DFT results

According to AM05, cadmium incorporated on the aluminum sublattice (Cd_Al) in YPd2Al (space group P6_3/mmc, No. 194) (1 out of 8) has a near-Fermi-level density of states (DOS, window half-width ≈ 0.4 eV) of 0.544 states/eV per atom.
At the r2SCAN+SOC level, a neutral C interstitial in Zr4NiGe (space group I422) (24-atom cell) shows a near-Fermi-level density of states (DOS, window half-width ≈ 0.4 eV) of 0.951 states/eV per atom.
At the GGA-PBEsol level, aluminum incorporated on the germanium sublattice (Al_Ge) (5-fold site) in CaZn4Ge3 (space group P4/mmm, No. 123) (1 out of 12) shows a near-Fermi-level density of states (DOS, window half-width ≈ 0.4 eV) of 0.207 states/eV per atom.
According to r²SCAN, a neutral H interstitial in Mg2Sc3Ag (space group P4/mmm) (24-atom cell) has a near-Fermi-level density of states (DOS, window half-width ≈ 0.4 eV) of 0.879 states/eV per atom.
According to OFR2, W substituting for Nb in NbIr (space group P4/mmm) (12.5% W) has a near-Fermi-level density of states (DOS, window half-width ≈ 0.4 eV) of 0.705 states/eV per atom.
According to LDA, a neutral native oxygen interstitial (O_i) in La6ZrO12 (space group R-3, No. 148) (calculated in a cell of 38 atoms) has a near-Fermi-level density of states (DOS, window half-width ≈ 0.4 eV) of 0.887 states/eV per atom.
According to GGA-PBEsol, nickel incorporated on the tungsten sublattice (Ni_W) in W2B (space group I4/mcm, No. 140) (1 out of 16) has a near-Fermi-level density of states (DOS, window half-width ≈ 0.4 eV) of 0.488 states/eV per atom.
According to rMS-RPBEl, As substituting for Sb in Hf6GaSb2 (space group P-62m) (1 in 6) has a near-Fermi-level density of states (DOS, window half-width ≈ 0.4 eV) of 0.389 states/eV per atom.
According to mBEEF, FeIrO4 (space group I41md) has a near-Fermi-level density of states (DOS, window half-width ≈ 0.4 eV) of 0.365 states/eV per atom and a maximum atom-resolved spin moment of 1.218 μB.
According to OFR2, Hf2Zr2N3 (space group P-1, No. 2) has a near-Fermi-level density of states (DOS, window half-width ≈ 0.4 eV) of 0.374 states/eV per atom.
At the r²SCAN level, a neutral missing silver atom (v_Ag) (site 4 of 5) in NiAg5Cu6Sn4 (space group Pm, No. 6) (calculated in a cell of 32 atoms) shows a near-Fermi-level density of states (DOS, window half-width ≈ 0.4 eV) of 0.319 states/eV per atom.
At the HISS level, neutral germanium on the silicon site (Ge_Si) (site 5 of 5) in SnSi5CGe5 (space group Cm, No. 8) (calculated in a cell of 36 atoms) shows a near-Fermi-level density of states (DOS, window half-width ≈ 0.4 eV) of 0.045 states/eV per atom.
According to r²SCAN, Cd substituting for Mg (site 7 of 7) in Mg14ZrAl (space group Amm2) (1.79% Cd) has a near-Fermi-level density of states (DOS, window half-width ≈ 0.4 eV) of 0.455 states/eV per atom.
According to r2SCAN+SOC, Pd9CuZn2 (space group P4/mmm) has a near-Fermi-level density of states (DOS, window half-width ≈ 0.4 eV) of 0.808 states/eV per atom.
According to revTPSS, Zr substituting for Ta in C15 TaV2 (space group Fd-3m) (1 in 8) has a near-Fermi-level density of states (DOS, window half-width ≈ 0.4 eV) of 1.405 states/eV per atom.
According to GGA-PBEsol, Co2AgCu (space group P3m1, No. 156) has a near-Fermi-level density of states (DOS, window half-width ≈ 0.4 eV) of 0.775 states/eV per atom, a spin polarization ratio near the Fermi energy of -53.52 % and a maximum atom-resolved spin moment of 1.713 μB.
According to HSE, ScMn4Al8 (space group I4/mmm) has a near-Fermi-level density of states (DOS, window half-width ≈ 0.4 eV) of 0.333 states/eV per atom.
According to r2SCAN+D3(BJ), NbSn3S7Se (space group P3m1, No. 156) has a near-Fermi-level density of states (DOS, window half-width ≈ 0.4 eV) of 0.194 states/eV per atom.
According to r2SCAN+rVV10, Si substituting for Ge in Fe2AlGe (space group Fm-3m) (1 in 8) has a near-Fermi-level density of states (DOS, window half-width ≈ 0.4 eV) of 0.748 states/eV per atom, a spin polarization ratio near the Fermi energy of -27.72 % and a maximum atom-resolved spin moment of 0.195 μB.
According to r2SCAN+SOC, indium incorporated on the silver sublattice (In_Ag) in UAgCu4 (space group F-43m, No. 216) (25% In-doped) (remark: not the ground state) has a near-Fermi-level density of states (DOS, window half-width ≈ 0.4 eV) of 0.720 states/eV per atom, a total magnetic moment per cell of 8.477 μB, a maximum atom-resolved spin moment of 2.121 μB and a maximum absolute local orbital moment of 1.302 μB.
At the AM05 level, a neutral missing zirconium atom (v_Zr) (next to 1 C and 2 O) in Zr4CO (space group Pnc2, No. 30) (calculated in a cell of 24 atoms) shows a near-Fermi-level density of states (DOS, window half-width ≈ 0.4 eV) of 0.746 states/eV per atom.
According to r²SCAN, Sc4IrPt2Zn (space group R-3m, No. 166) has a near-Fermi-level density of states (DOS, window half-width ≈ 0.4 eV) of 0.518 states/eV per atom.
At the LDA level, TiAgAl3 (space group R3m, No. 160) shows a near-Fermi-level density of states (DOS, window half-width ≈ 0.4 eV) of 0.577 states/eV per atom.
At the AM05 level, La2Ag3CuAl4 (space group C222, No. 21) shows a near-Fermi-level density of states (DOS, window half-width ≈ 0.4 eV) of 0.628 states/eV per atom.
According to r²SCAN, substitutional antimony (Sb_V) in body-centered cubic V (1 out of 32) has a near-Fermi-level density of states (DOS, window half-width ≈ 0.4 eV) of 1.431 states/eV per atom.
At the WC level, Pt2NiCu3 (space group C2/m, No. 12) shows a near-Fermi-level density of states (DOS, window half-width ≈ 0.4 eV) of 0.717 states/eV per atom.
At the r²SCAN level, NbRh2Cu (space group P4/mmm, No. 123) shows a near-Fermi-level density of states (DOS, window half-width ≈ 0.4 eV) of 0.301 states/eV per atom.
At the r²SCAN level, SrLa2Rh9 (space group R-3m, No. 166) shows a near-Fermi-level density of states (DOS, window half-width ≈ 0.4 eV) of 0.960 states/eV per atom.
According to optB88-vdW, Ba3Pt4Sn4 (space group I-43m, No. 217) has a near-Fermi-level density of states (DOS, window half-width ≈ 0.4 eV) of 0.622 states/eV per atom.
According to r²SCAN, W substituting for Mn (next to 3 Hf, 6 Mn and 3 Ti) in HfTi2Mn8Zn (space group P3m1) (12.5% W) has a near-Fermi-level density of states (DOS, window half-width ≈ 0.4 eV) of 0.999 states/eV per atom.
At the HSE level, sulfur incorporated on the oxygen sublattice (S_O) (site 4 of 8) in Ca3LaTi4O12 (space group Pm, No. 6) (1 out of 24) shows a near-Fermi-level density of states (DOS, window half-width ≈ 0.4 eV) of 0.149 states/eV per atom.
At the r²SCAN level, neutral iridium on the platinum site (Ir_Pt) (next to 2 Ir and 10 Pt) in IrPt7 (space group Fm-3m, No. 225) (calculated in a cell of 32 atoms) shows a near-Fermi-level density of states (DOS, window half-width ≈ 0.4 eV) of 1.425 states/eV per atom.